We ran r²SCAN+rVV10 on NaLiTlCl3 (space group P21/m) and found that its distance to the next valence band is 0.00 eV.